Calculated properties

## polar Pca2_1 Hf0.5Zr0.5O2(001) slab between the Ti faces of two TiN(111) electrodes shorted together, 8 cation planes thick, ordered alloy, rock-salt TiN strained to fit the film, abrupt single-domain model, polarization counted from cubic fluorite, with 1/6 O removed for each outermost cation at its top interface, at the bottom electrode
spin-polarized r²SCAN+rVV10 on geometries relaxed without spin results
remark: the same calculation in r2SCAN+rVV10 missed its lab check; a band edge is near the Fermi level in r2SCAN+rVV10, so carriers may spill into the film; electrons in the film probably pin an interface's barrier; includes any change in the interface's bonding
ΔΦB for electrons (P away from electrode − P toward electrode): 0.39 eV

## S on Si's site with added H near the interface of pseudomorphic Si0.75Ge0.25 on Si(001), 3.4 Å into the Si from interface 1
hybrid DFT (HSE06) results
remark: one site in one model; this method missed its lab check
isotropic part of the 29Si hyperfine tensor at the atom with the largest spin, charge state 0: -65.9 MHz

## oxidative addition step from Ru(dmbd)(CO)2 and HF to RuH(dmbd)F(CO)2 (gas phase), dmbd: 2,3-dimethylbutadiene
ωB97X-D3(BJ) results
net charge on the Ru atom in reactant 1 by Hirshfeld partitioning: 0.30 e
d(F–H) of the reacting bond in the second reactant: 0.93 Å
MBO(F–H) for the reacting bond in the second reactant: 0.97
net atomic charge of F in the second reactant from Hirshfeld analysis: -0.22 e

## alpha-quartz silica [P3221], K_{i}–C_{O} complex, charge +1, spin 1, about C1 symmetry, nucleus: O with 2 Si at 1.61 to 1.62 Å, 2.71 Å from the atom with the most spin
hybrid DFT (HSE06) results
oxygen-17 hyperfine interaction tensor eigenvalue closest to zero: -5.49 MHz
¹⁷O HFC principal value Aii (second largest in magnitude): -6.69 MHz
¹⁷O principal hyperfine coupling constant (largest in magnitude): -15.6 MHz
core contribution to the ¹⁷O Fermi contact term: 2.75 MHz

## monoclinic zirconia [P21/c], O_{i}–Ti_{Zr} complex, charge -1, spin 1/2, about C1 symmetry, nucleus: Zr with 8 O at 2.07 to 2.36 Å, 2.2 Å from the atom with the most spin
DD-PBE0 on HSE06 geometries results
remark: this charge is never the stable one
CQ(⁹¹Zr): 18.3 MHz
net unpaired spin inside the atomic Voronoi polyhedron: -0.013 electrons

## thermal ALD cycle RhCp(CO)2/purge/N2H4/purge for Rh growth on Rh(211), doses: 10 Pa for 2 s then 100 Pa for 10 s, with 5 s purges
a mean-field microkinetic model on RPBE//rev-vdW-DF2 (worse than guessing on published processes) results
remark: this model missed its lab check; every site acts as a step edge in the model; the precursor already loosens a ligand as it lands; the model has no sink for the precursor's carbon, so any that stays limits growth; no growth of Rh, with solid C favoured; that may be false, as this functional puts deposition too far uphill
net number of Rh atoms deposited per unit area per cycle at 100 °C: 0.026 atoms/nm²

## antipolar orthorhombic (Pbca) ZrO2 with Al on 3.12% of the cation sites and Cl on 1.56% of the anion sites, stress-free, one quasi-random Zr31AlO63Cl cell
DFT-LDA results
remark: not checked against measurements
energy above the polar orthorhombic phase (Pca2_1): -3.0 meV per formula unit

## non-crystalline In-Zn oxide of metal composition In:Zn = 1:2, O atom (bonded to 2 In and 2 Zn; 3.84 Å from the defect) at interstitial H (charge -1; as a hydroxyl; nearest metals Zn at 2.3 Å, Zn at 2.4 Å, In at 2.8 Å, Zn at 3.0 Å and In at 3.0 Å)
HSE06 on r²SCAN geometries results
remark: such values missed their lab check; a learned potential made the glass; it may ionize in a larger cell; metals trap two of the electrons, and in HSE06 such forms are almost never as stable as charge +1; the sign means little, as η is near 1
electric quadrupole coupling constant C_Q of the O-17 nucleus: -2.23 MHz